Calculated properties

Y4Ag3Zn (P4/mmm), (110) surface, 10.1 Å film
functional: HSE
remark: doubtful: it includes the strain energy of another functional's geometry
γ_surf: 1.09 J/m²

(110) Ag₃RhZn₄ surface (P4/mmm), 8.6 Å film
functional: r²SCAN
γ_surf: 1.23 J/m²

(110) Al₃CoNiRh surface (P4mm), 8.2 Å film
functional: GGA-PBEsol
γ_surf: 2.00 J/m²

(110) Al₂Co₂NiPt surface (P4mm), 7.9 Å film
functional: vdW-DF2
remark: doubtful: it includes the strain energy of another functional's geometry
γ_surf: 1.39 J/m²

(0001) Mg₂PtSn surface (P6₃/mmc), 12.6 Å film
functional: HSE
remark: doubtful: it includes the strain energy of another functional's geometry
γ_surf: 0.96 J/m²

(101̄0) zinc cyanamide surface (R3̄m), 9.3 Å film
functional: DFT-LDA
remark: doubtful: it includes the strain energy of another functional's geometry
γ_surf: 1.27 J/m²

(110) N₅Ti₂V₂Zr surface (I4/mmm), 8.5 Å film
functional: PET-OMat-S (machine-learned potential)
γ_surf: 0.85 J/m²

(112̄0) CGe₃Si₄ surface (P3m1), 9.2 Å film
functional: vdW-DF2
remark: doubtful: it includes the strain energy of another functional's geometry
γ_surf: 0.28 J/m²

EuPtGe3 (I4mm), (100) surface, 6.7 Å film
functional: GGA-PBEsol
γ_surf: 0.93 J/m²

Ca3Mg4 (I4/mmm), (001) surface, 14.7 Å film
functional: GGA-PBEsol
γ_surf: 0.53 J/m²

(001) Cu₂InPd₈ surface (C2/m), 11.8 Å film
functional: SevenNet-0 (machine-learned potential)
γ_surf: 1.59 J/m²

(010) GePtTe surface (Pca2₁), 12.6 Å film
functional: HSE
remark: doubtful: it includes the strain energy of another functional's geometry
γ_surf: 0.59 J/m²

(010) silver aluminum sulfide surface (Pna2₁), 3.9 Å film
functional: r²SCAN
γ_surf: 0.48 J/m²

(010) CdS₅Zn₄ surface (Imm2), 9.6 Å film
functional: SOGGA
remark: doubtful: it includes the strain energy of another functional's geometry
γ_surf: 0.49 J/m²

RhAsTe (P213), (001) surface, 9.2 Å film
functional: GGA-PBEsol
γ_surf: 1.04 J/m²

(110) GeNi₂SbZr₂ surface (I4̄2d), 8.4 Å film
functional: SevenNet-l3i5 (machine-learned potential)
γ_surf: 1.31 J/m²

(001) Ge₂LaRh surface (Cmcm), 6.5 Å film
functional: PET-MAD-S 1.6 (machine-learned potential)
γ_surf: 1.10 J/m²

(100) Au₂In₇Sr₃ surface (C2/m), 15.0 Å film
functional: r2SCAN+rVV10
γ_surf: 0.77 J/m²

(111) Cl₆Cs₂Th surface (Fm3̄m), 6.2 Å film
functional: GGA-PBEsol
γ_surf: 0.04 J/m²

In2NAs (Pmc21), (110) surface, 13.5 Å film
functional: BEEF-vdW
remark: doubtful: it includes the strain energy of another functional's geometry
γ_surf: 0.47 J/m²

(001) Fe₄Si₂Zr surface (P4₂/mnm), 9.2 Å film
functional: HSE
remark: doubtful: it includes the strain energy of another functional's geometry
γ_surf: 1.98 J/m²

(101̄0) Ir₃Sc₂Zn surface (P3̄m1), 11.5 Å film
functional: r2SCAN+SOC
γ_surf: 2.23 J/m²

Pd2NiGe4 (R-3m), (11-20) surface, 5.8 Å film
functional: GGA-PBEsol
γ_surf: 1.07 J/m²

(100) AuCaGaIn surface (C2/m), 15.6 Å film
functional: BEEF-vdW
remark: doubtful: it includes the strain energy of another functional's geometry
γ_surf: 0.68 J/m²